Calculated properties

An O atom (bonded to 1 In, 1 Ga and 1 Zn; 2.78 Å from the defect) at interstitial H (charge -1; as H on metal; nearest metals Zn at 1.7 Å, In at 1.8 Å, In at 2.6 Å, In at 3.3 Å and Ga at 3.7 Å) in amorphous 3:2:1 indium-gallium-zinc oxide was studied in DFT-r2SCAN (remark: not checked against measurements; a learned potential made the glass; usually not the lowest form at this charge; without the cell's charged background, about 0.2 eV higher per unit of positive charge; with the core hole its sign may differ), where its initial-state contribution to the O 1s binding energy shift from the average over O atoms in the defect-free film equals -0.15 eV and its initial-state oxygen 1s core-electron binding energy minus that of the same atom without the defect equals 0.06 eV.
Within DD-RSH-CAM, a chromium-for-dysprosium substitution (Cr_{Dy}) in Dy2O3 [Ia-3] (site 8a, first coordination shell 6 × O, average site–O distance 2.28 Å) is found to have a nearest-neighbour Cr–O distance, charge state +3 of 1.72 Å, a distance of the Cr atom from the lattice site, charge +3 of 0.31 Å, a nearest-neighbour Cr–O distance, charge state +2 of 1.84 Å, a distance of the Cr atom from the lattice site, charge +2 of 0.17 Å, a nearest-neighbour Cr–O distance, charge state +1 of 1.92 Å and a distance of the Cr atom from the lattice site, charge +1 of 0.00 Å.
Within DFT-r2SCAN, an O atom (bonded to 1 In and 3 Zn; 2.95 Å from the defect) at interstitial H (charge -1; as H on metal; nearest metals Zn at 1.6 Å, In at 2.0 Å, In at 2.7 Å, Zn at 2.7 Å and Zn at 2.8 Å) in non-crystalline In-Zn oxide of metal composition In:Zn = 1:1 (remark: not checked against measurements; a learned potential made the glass; usually not the lowest form at this charge; includes a lasting rearrangement of the glass; without the cell's charged background, about 0.2 eV higher per unit of positive charge; with the core hole its sign may differ) is found to have an initial-state contribution to the O 1s binding energy shift from the average over O atoms in the defect-free film of 0.25 eV and an initial-state oxygen 1s core-electron binding energy minus that of the same atom without the defect of 0.35 eV.
Within optB88-vdW//rev-vdW-DF2, the elementary step AlH(CH3)2* → AlH(CH3)* + CH3* on NiAl(110) (Al/Ni termination) precovered with 7.5 CH3 per nm² (A = 0.94 nm²) (remark: the same calculation in rev-vdW-DF2 missed its lab check on clean surfaces' barriers; the layer rearranges into a lower form than its reference; an adsorbed state may be short-lived; the barrier may be far too high, as the path may not begin at the reactant's lowest pose; counts from the reactant's rearranged layer; the top may be too high, as its layer is in a higher form than the reactant's) is found to have an intrinsic activation energy of the surface step, from the adsorbed reactant of 0.69 eV.
Within HISS, the germanium–nitrogen complex (Ge_{Si}–N_{i}) in diamond cubic Si (μ_tot(q = 0) = 1 μB, μ_tot(q = -1) = 0 μB, q = 0 in a metastable atomic configuration) (remark: other motions may carry the capture; such barriers missed their lab check, and real ones can be far lower) is found to have a Marcus barrier for hole capture in charge state -1 of 0.17 eV.
Within rev-vdW-DF2, Ti(CH3NCH2)(N(CH3)2)* on mixed Si/Ti-terminated Ti5Si3(0001) (remark: the program warned about an electronic state) is found to have a maximum C–N bond distance in the adsorbate of 1.48 Å.
Within DFT-PBEsol, Ni [Fm-3m] (under (001)[110] shear, all other stress components relaxed) is found to have a τ_true(γ = 1.4%) of 2.10 GPa, a τ_true(γ = 3.5%) of 5.16 GPa, a τ_true(γ = 7%) of 9.78 GPa, a τ_true(γ = 10.5%) of 13.6 GPa and a τ_true(γ = 14%) of 16.4 GPa.
Within DFT-PBEsol, the band of the O-H stretch of weakly hydrogen-bonded OH bonded to two Hf (one mode per cell) at the reacting site before the step O-H* + O-MoO2Cl* → (O)2MoO2* + HCl (earlier: MoO2Cl2 binds at O-H and loses Cl as HCl) on hydroxylated (001) face of monoclinic-phase HfO2 with bridge-bonded OH at an areal density of 7.6 nm⁻² (simulation cell of 1.1 nm²) is found to have a bond length averaged over the stretching bonds of 0.979 Å.